{"compound": "SiCl2N(CH3)2 adsorbed on Si-terminated tetragonal WSi2(112)", "method": "rev-vdW-DF2", "Bader net charge Q_ads [e]": -0.50, "work function shift on adsorption at 1 adsorbate per 1.24 nm² [eV]": -0.48, "top harmonic vibrational frequency of the adsorbed species [cm^-1]": 3049}
{"compound": "(111)-oriented TiN terminated by a full monolayer of NH instead of the next plane of nitrogen", "system": "H2 adsorbed, 0.93 nm² cell", "method": "r2SCAN+rVV10", "remark": "not checked against measurements", "energy of molecular adsorption, with negative values meaning bound [eV]": -0.06}
{"compound": "Mo(CO)₆/anatase-TiO₂(101), clean surface", "system": "coverage 0.86 per nm², intact", "method": "RPBE-D3//r2SCAN+rVV10", "remark": "not checked against measurements", "adsorption energy E_ads (negative = exothermic) [eV]": -0.55}
{"compound": "gaseous Ga(OH2)", "system": "name: aquagallium", "method": "binary-encounter-Bethe (BEB) theory on Hartree-Fock orbitals with an ωB97M-V threshold", "remark": "not checked against measurements", "peak total electron-impact ionisation cross-section [Å²]": 7.07, "electron energy at which the ionization cross section peaks [eV]": 55}
{"compound": "freestanding (1̄11)-oriented monoclinic HfO₂ (P21/c) thin film with a thickness of 5 cation layers", "system": "with 4 × (O added as a peroxide) on each face per 44 Å² cell", "method": "one-shot HSE06 on r2SCAN+rVV10 orbitals and geometries", "remark": "not checked against measurements; the k-mesh can miss a band edge", "electron affinity from the bulk CBM, averaged over both surfaces [eV]": 3.94}
{"compound": "ZrCp(NMe2)3 adsorbed on bare Ir(111)", "system": "coverage 0.98 per nm², reacted: split into ZrC9H17N2 (on Ir) and C2H6N (on Ir), 1 Zr-N bond opened", "method": "rev-vdW-DF2", "remark": "the same calculation in r2SCAN+rVV10 missed its lab check; other products may be lower", "reactive chemisorption energy, gas-phase reference (negative = exothermic) [eV]": -2.94}
{"compound": "pristine C54-TiSi₂(001)", "system": "reaction [C5H4N]* + MoO2Cl2 → Cl* + [C5H4N]MoO2Cl* at a full inhibitor layer of pyridine (bound by pyridine → C5H4N* + H*; 3.8 per nm²), 1.57 nm² cell", "method": "optB88-vdW//r2SCAN+rVV10", "remark": "not checked against measurements; the slab has a lower form", "reaction energy from the separated reactants to the adsorbed products [eV]": -0.29}
{"compound": "B at the Σ11 (113) symmetric tilt boundary about [11̄0] in fcc Rh", "system": "1.19 solute atoms per nm²", "method": "RPBE", "remark": "the same calculation in r2SCAN missed its lab check", "strongest-binding-site segregation energy, relative to the most stable site in bulk Rh (negative if bound) [eV]": -0.76}